DFT results

| Formula | Symmetry | System | Method | Result |
|---|---|---|---|---|
| ZnAg2Mg | Fm-3m, cubic | - | G₀W₀@r²SCAN | G0W0 electron lifetime at 2 eV 16.3 fs; electron IMFP at 2 eV (G0W0) 18.6 nm; electron IMFP at 5 eV (G0W0) 4.7 nm; G0W0 quasiparticle lifetime of holes 2 eV below the Fermi level 10.0 fs; G0W0 hole inelastic mean free path at 2 eV 11.6 nm |
| GaZr4C3 | P63/mmc, hexagonal | - | G₀W₀@r²SCAN | G0W0 electron lifetime at 2 eV 11.1 fs; electron IMFP at 2 eV (G0W0) 4.3 nm; electron IMFP at 5 eV (G0W0) 0.9 nm; G0W0 quasiparticle lifetime of holes 2 eV below the Fermi level 15.0 fs; G0W0 hole inelastic mean free path at 2 eV 4.1 nm |
| Ni3Y2 | Cmce, orthorhombic | - | G₀W₀@r²SCAN | G0W0 electron lifetime at 2 eV 4.5 fs; electron IMFP at 2 eV (G0W0) 1.2 nm; electron IMFP at 5 eV (G0W0) 0.4 nm; G0W0 quasiparticle lifetime of holes 2 eV below the Fermi level 3.8 fs; G0W0 hole inelastic mean free path at 2 eV 0.4 nm |
| CsCrN2 | Fd-3m | - | G₀W₀@r²SCAN | G0W0 electron lifetime at 2 eV 2.72 fs; electron IMFP at 2 eV (G0W0) 0.8 nm; electron IMFP at 5 eV (G0W0) 0.8 nm; G0W0 quasiparticle lifetime of holes 2 eV below the Fermi level 5.7 fs; G0W0 hole inelastic mean free path at 2 eV 2.2 nm |
| Hf8C3N4 | C2/m, monoclinic | - | G₀W₀@r²SCAN | G0W0 electron lifetime at 2 eV 8.5 fs; electron IMFP at 2 eV (G0W0) 4.9 nm; electron IMFP at 5 eV (G0W0) 0.9 nm; G0W0 quasiparticle lifetime of holes 2 eV below the Fermi level 11.3 fs; G0W0 hole inelastic mean free path at 2 eV 2.8 nm |
| Al2Mg5Sr | Immm, orthorhombic | - | G₀W₀@r²SCAN | G0W0 electron lifetime at 2 eV 7.3 fs; electron IMFP at 2 eV (G0W0) 4.3 nm; electron IMFP at 5 eV (G0W0) 1.0 nm; G0W0 quasiparticle lifetime of holes 2 eV below the Fermi level 4.0 fs; G0W0 hole inelastic mean free path at 2 eV 3.0 nm |
| NaCl-type yttrium monosulphide | - | - | G₀W₀@r²SCAN | G0W0 electron lifetime at 2 eV 5.3 fs; electron IMFP at 2 eV (G0W0) 4.4 nm; electron IMFP at 5 eV (G0W0) 1.1 nm; G0W0 quasiparticle lifetime of holes 2 eV below the Fermi level 2.8 fs; G0W0 hole inelastic mean free path at 2 eV 1.9 nm |
| In2Ni3S2 | R-3m, rhombohedral | - | G₀W₀@r²SCAN | G0W0 electron lifetime at 2 eV 5.2 fs; electron IMFP at 2 eV (G0W0) 2.9 nm; electron IMFP at 5 eV (G0W0) 1.2 nm; G0W0 quasiparticle lifetime of holes 2 eV below the Fermi level 3.4 fs; G0W0 hole inelastic mean free path at 2 eV 0.35 nm |
| AlY2Ge3 | Pnma, orthorhombic | - | G₀W₀@r²SCAN | G0W0 electron lifetime at 2 eV 9.0 fs; electron IMFP at 2 eV (G0W0) 2.7 nm; electron IMFP at 5 eV (G0W0) 0.57 nm; G0W0 quasiparticle lifetime of holes 2 eV below the Fermi level 9.2 fs; G0W0 hole inelastic mean free path at 2 eV 3.1 nm |
| NaSr4Ge3 | I4/mcm | start: r²SCAN | G₀W₀@r²SCAN | G0W0 electron lifetime at 2 eV 4.0 fs; electron IMFP at 2 eV (G0W0) 1.1 nm; G0W0 quasiparticle lifetime of holes 2 eV below the Fermi level 1.3 fs; G0W0 hole inelastic mean free path at 2 eV 0.4 nm; electron IMFP at 5 eV (G0W0) 0.4 nm |
| Al4ZrC4 | P-3m1, trigonal | - | G₀W₀@r²SCAN | G0W0 electron lifetime at 2 eV 9.3 fs; electron IMFP at 2 eV (G0W0) 6.5 nm; electron IMFP at 5 eV (G0W0) 2.3 nm; G0W0 quasiparticle lifetime of holes 2 eV below the Fermi level 5.8 fs; G0W0 hole inelastic mean free path at 2 eV 2.5 nm |
| L12 scandium trialuminide | - | - | G₀W₀@r²SCAN | G0W0 electron lifetime at 2 eV 11.0 fs; electron IMFP at 2 eV (G0W0) 5.6 nm; electron IMFP at 5 eV (G0W0) 1.1 nm; G0W0 quasiparticle lifetime of holes 2 eV below the Fermi level 10.1 fs; G0W0 hole inelastic mean free path at 2 eV 7.6 nm |